Formula & Symmetry & Case & Method & Remark & Result \\
\hline
densified glassy SiO2 & - & one triplet O2 molecule, at the minimum-energy site of one simulation cell, centre 2.96 Å from the closest atom of the guest-free glass, closest contact O···O = 2.88 Å & rev-vdW-DF2 on r2SCAN+rVV10 geometries & not checked against measurements; the glass is a bond-switching model; the search can miss sites where the gas takes an electron or reacts & binding energy of the dissolved species in the host (free gas as zero, negative if bound) -0.21 eV \\
cubic Nb & Im-3m, cubic & Co_i center & PBEsol on r2SCAN geometries & not checked against measurements & dissolution energy of Co, referenced to bulk Co 2.09 eV \\
extra Cu atom in amorphous hydrogenated SiC (SiC:H) containing 42% H & - & charge state 0, ground-state site in each structural model, averaged over models & r2SCAN meta-GGA & not checked against measurements; the glass is a bond-switching model & E_sol (ref. bulk Cu) 1.78 eV; solution energy relative to a free Cu atom -2.12 eV \\
orthorhombic NiSi & Pnma, orthorhombic & Li_Si center & optB86b-vdW on r2SCAN geometries & not checked against measurements & E_sol(Li), μ_Li = E_bulk(Li), μ_Si = E_bulk(Si) 0.43 eV \\
amorphous SiOC (9 at.% C, no H, modeled as Si42C10O64) & - & one Kr atom, at one cell's lowest site, centred 3.46 Å from the nearest atom of the undisturbed glass, closest contacts Kr to O 3.47 Å and Kr to O 3.49 Å & r2SCAN on r2SCAN+rVV10 geometries & not checked against measurements; the glass is a bond-switching model & binding energy of the dissolved species in the host (free gas as zero, negative if bound) -0.10 eV \\
Cu interstitial in a-Ge2As3Se5 & - & net charge +1, Fermi energy at midgap, cell average over ground-state sites & r2SCAN+rVV10 on r2SCAN geometries & not checked against measurements; a learned potential made the glass; the guest binds to a flaw of the glass in some cells & E_sol (ref. bulk Cu) 0.09 eV; solution energy relative to a free Cu atom -4.04 eV \\
Cu interstitial in a-Na2Si2O5 & - & net charge +1, Fermi energy at midgap, cell average over ground-state sites & r2SCAN+rVV10 on r2SCAN geometries & not checked against measurements; a learned potential made the glass & E_sol (ref. bulk Cu) 0.88 eV; solution energy relative to a free Cu atom -3.26 eV \\
a-SiOₓ, x = 1.5, with a single Zn interstitial & - & net charge +1, Fermi energy at midgap, cell average over ground-state sites & HSE06 on r2SCAN geometries & not checked against measurements; the glass is a bond-switching model & solution energy relative to a free Zn atom 1.65 eV \\
hexagonal C2SiTi3 & P6_3/mmc, hexagonal & Cu_Si center & PBEsol on r2SCAN geometries & not checked against measurements & E_sol(Cu), μ_Cu = E_bulk(Cu), μ_Si = E_bulk(Si) 1.49 eV \\
interstitial Ga in organosilicate glass (SiCOH), CH3/Si = 1/3 & - & net charge +1, Fermi energy at midgap, cell average over ground-state sites & PBEsol on r2SCAN geometries & not checked against measurements; the glass is a bond-switching model & E_sol (ref. bulk Ga) 1.32 eV; solution energy relative to a free Ga atom -1.75 eV \\
hexagonal Si3Ti5 & P6_3/mcm, hexagonal & Ta_Si center, rich conditions defined by equilibrium with the elemental solids or by vacancy formation energies falling to zero, other intermetallic or compound phases disregarded & PBEsol on r2SCAN geometries & not checked against measurements & dissolution energy of Ta from bulk Ta (Ti-rich) 1.45 eV; dissolution energy of Ta from bulk Ta (Si-rich) 3.69 eV \\
cubic NTi & Fm-3m, cubic & Pd_Ti center & optB86b-vdW on r2SCAN geometries & not checked against measurements & E_sol(Pd), μ_Pd = E_bulk(Pd), μ_Ti = E_bulk(Ti) 6.24 eV \\
Pb interstitial in a-InGaZnO4 & - & net charge +3, Fermi energy at midgap, cell average over ground-state sites & DD-PBE0 on r2SCAN geometries & not checked against measurements; a learned potential made the glass & solution energy relative to a free Pb atom -4.07 eV \\
Ta2N & P-31m & Si on Ta's site & PBEsol on r2SCAN geometries & not checked against measurements & E_sol(Si), μ_Si = E_bulk(Si), μ_Ta = E_bulk(Ta) 2.78 eV \\
an extra Ru atom in amorphous Si3N4 & - & charge +2, Fermi level at mid-gap, mean over cells' lowest sites & r2SCAN meta-GGA & not checked against measurements; a learned potential made the glass; the guest binds to a flaw of the glass in some cells & E_sol (ref. bulk Ru) 3.91 eV; solution energy relative to a free Ru atom -2.36 eV \\
an extra Y atom in amorphous Ru50Ta50 & - & relaxed from the largest voids, mean over sites & PBEsol on r2SCAN geometries & not checked against measurements; a learned potential made the glass & E_sol (ref. bulk Y) 0.84 eV; saddle-point solution energy of the lowest-barrier hop vs. bulk Y 2.84 eV \\
Sn interstitial in a-W4N & - & relaxation started from the biggest holes in the network, averaged over sites & PBEsol on r2SCAN geometries & not checked against measurements; a learned potential made the glass & E_sol (ref. bulk Sn) 1.92 eV \\
bridged organosilica glass (SiCOH) with 25% CH2 and 75% O bridges (simulated as Si32C16O48H32) & - & one N2 molecule, deepest energy well in a single cell, centered 3.03 Å from the closest atom of the undisturbed matrix, with a closest contact of 2.81 Å between N and H & PBE0-D3(BJ) on r2SCAN+rVV10 geometries & not checked against measurements; the glass is a bond-switching model & binding energy of the dissolved species in the host (free gas as zero, negative if bound) -0.28 eV \\
interstitial Li atom in densified a-SiO2 & - & net charge +1, Fermi energy at midgap, cell average over ground-state sites & r2SCAN+rVV10 on r2SCAN geometries & not checked against measurements; the glass is a bond-switching model & E_sol (ref. bulk Li) -2.05 eV; solution energy relative to a free Li atom -3.67 eV \\
orthorhombic IrSi & Pnma, orthorhombic & O_i center, minimum-energy position, for H2O decomposing to dissolved O and free H2 & PBEsol on rescaled r2SCAN geometries & not checked against measurements & energy of solution ΔE_sol (ZPE not included) 2.74 eV; heat of solution with the ZPE correction calculated in r2SCAN 2.55 eV \\
an extra Co atom in hydrogenated amorphous silicon carbonitride (SiCN:H) with 39% H & - & charge -1, Fermi level at mid-gap, mean over cells' lowest sites & PBEsol on r2SCAN geometries & not checked against measurements; the glass is a bond-switching model; this method may prefer other sites & E_sol (ref. bulk Co) 2.41 eV; solution energy relative to a free Co atom -3.41 eV \\
tetragonal AlN2Ti & I4_1/amd, tetragonal & Au_Ti center, ordered alloy & PBEsol on r2SCAN geometries & not checked against measurements & E_sol(Au), μ_Au = E_bulk(Au), μ_Ti = E_bulk(Ti) 8.27 eV \\
CuAl2 & I4/mcm & Ir on Cu's site, rich limits set by the pure elements or spontaneous vacancies, ignoring other compounds & optB86b-vdW on r2SCAN geometries & not checked against measurements & dissolution energy of Ir from bulk Ir (Cu-rich) -1.51 eV; dissolution energy of Ir from bulk Ir (Al-rich) -1.99 eV \\
vitreous Si4O5N2 & - & one triplet O2 molecule, at the minimum-energy site of one simulation cell, centre 2.97 Å from the closest atom of the guest-free glass, closest contact O···O = 2.94 Å & rev-vdW-DF2 on r2SCAN+rVV10 geometries & not checked against measurements; a learned potential made the glass; the search can miss sites where the gas takes an electron or reacts & binding energy of the dissolved species in the host (free gas as zero, negative if bound) -0.27 eV \\